Computed values

CF<sub>2</sub> on the bare (110) surface of rutile TiO<sub>2</sub>, intact molecule, surface coverage 0.87 nm^-2
functional: r²SCAN+rVV10
q<sub>ads</sub> (Bader, net): 0.11 e
vacuum level shift upon adsorption: 0.36 eV

a Si dangling bond (backed by three O) near the interface of SiO2 on the polar faces of 4H-SiC, 4.6 Å into the amorphous SiO2 from interface 1, the Si face, (0001), of 4H-SiC against SiO2, total charge 0, reaction: Si-H → bare Si + H on a nearby anion
functional: r²SCAN + harmonic transition-state theory
remark: one path at one site in one model; only H's modes are counted; no tunnelling; the same calculation in HSE06 missed its lab check
k<sub>f</sub>,H/k<sub>f</sub>,D at 125 °C: 2.1
k<sub>f</sub>,H/k<sub>f</sub>,D at 400 °C: 1.7
ratio of reverse rate constants for H and D, k<sub>r</sub>(H)/k<sub>r</sub>(D), at 125 °C: 3.8
ratio of reverse rate constants for H and D, k<sub>r</sub>(H)/k<sub>r</sub>(D), at 400 °C: 2.4

reaction C2H4* → CH2CH* + H* on Si-terminated ZrSi2(021) (axes c < a < b)
functional: RPBE//rev-vdW-DF2
remark: the barrier may be too low, as DFT didn't follow the whole path
reaction barrier measured from the adsorbed reactant: 0.98 eV
apparent activation energy relative to the gas-phase reactant: 0.46 eV

InGaZnO<sub>4</sub> in P2/m, no. 10, complex of substitutional aluminum on the gallium site and substitutional nitrogen on the oxygen site (Al<sub>Ga</sub>–N<sub>O</sub>), Ga and Zn ordered in rows, charge +2, C1 but nearly Cs symmetry, local vibrational mode: the 2nd highest of 4 found about its light atoms
functional: HSE06 at r²SCAN's lattice
remark: its lab check passed, but had no case like this; the defect has a further local mode, which wasn't calculated
harmonic wavenumber ν̃: 793 cm⁻¹

α-Al<sub>2</sub>O<sub>3</sub>, substitutional nickel on the aluminum site (Ni<sub>Al</sub>), charge state -1, 2 unpaired electrons, free-carrier scattering neglected, defect concentration 1 × 10²⁰ cm⁻³
functional: r²SCAN + T-matrix and Boltzmann transport
remark: this method missed its lab check on dopants that give free carriers; the defect's scattering is probably a little low; leaves out scattering by the defect's spin or reorientation
lattice thermal conductivity perpendicular to the c axis at room temperature: 33.5 W/m·K
c-axis lattice thermal conductivity κ<sub>L</sub> at room temperature: 34.3 W/m·K

Co(acac)2 adsorbed on Co/Si-terminated CoSi2(110), acac: acetylacetonate
functional: rev-vdW-DF2
remark: this method missed its lab check on binding energies
harmonic free energy of adsorption at 10 Pa and 200 °C: -1.44 eV
harmonic free energy of adsorption at 10 Pa and 300 °C: -1.10 eV
harmonic free energy of adsorption at 10 Pa and 400 °C: -0.76 eV

a-Si<sub>3</sub>N<sub>4</sub> with 4.3 NH<sub>2</sub>/nm² and 4.3 NH/nm², reaction NH2* + CF3COOH → O2CCF3* + NH3, simulation cell cross-section 1.16 nm²
functional: r²SCAN+rVV10
remark: its edge-sharing tetrahedra may be unusually reactive; one patch of a glass that a learned potential made; the slab has a lower form
Si–O bond length of the newly formed bond in the product: 1.70 angstrom

reaction Mo((CH3)3CN)2(N(CH3)2)2(g) + 12 H2O(g) → Mo(s) + 12 CO(g) + 27 H2(g) + 2 N2(g)
functional: RPBE//rev-vdW-DF2
remark: this method missed its lab check, putting depositions too far uphill
ΔE<sub>el</sub> for the reaction: 22.85 eV
reaction Gibbs energy at 200 °C with all gaseous species at partial pressures of 1 bar: -0.36 eV
reaction Gibbs energy at 300 °C with all gaseous species at partial pressures of 1 bar: -3.98 eV
reaction Gibbs energy at 400 °C with all gaseous species at partial pressures of 1 bar: -7.64 eV

diamond cubic Si in Fd-3m, interstitial Al, net spin 1 μB at charge +2 and 0 μB at charge +1
functional: DFT (r2SCAN)
remark: one charge would lose its carrier to a band
configuration coordinate displacement ΔQ for the +2/+1 transition: 0.27 amu^½ Å
largest atom displacement on changing charge state, +2/+1: 0.01 angstrom

hexafluoroacetylacetone (enol) adsorbed on bare Ir(111), coverage 0.98 per nm², intact
functional: vdW-DF2
d<sub>min</sub>(O_ads-Ir_surf): 2.11 angstrom

amorphous mixed oxide of indium, gallium and zinc in the atomic proportions 2:1:1, O atom (bonded to 3 In; 2.78 Å from the defect) at an O vacancy (charge 0; the missing O was bonded to 3 In and 1 Zn; nearest metals Zn at 1.7 Å, In at 2.1 Å, In at 2.1 Å, In at 2.6 Å and In at 3.5 Å)
functional: LAK on r²SCAN geometries
remark: such values missed their lab check; a learned potential made the glass
electric quadrupole coupling constant C_Q of the O-17 nucleus: 5.69 MHz

Al<sub>3</sub>Sc in Pm-3m, no. 221, Si on Sc's site at the superlattice intrinsic stacking fault on (111), 1/3[-1-12] translation across the fault plane
functional: DFT (r2SCAN)
net atomic charge of Si from Bader analysis, site nearest the fault plane: -1.29 e
nearest-neighbor distance of Si on the site nearest the fault plane: 2.708 angstrom
Bader charge on Si in the bulk-like region far from the fault: -1.33 e
Si nearest-neighbour distance far from the fault plane: 2.652 angstrom
relaxation volume far from the fault: -1.8 Å3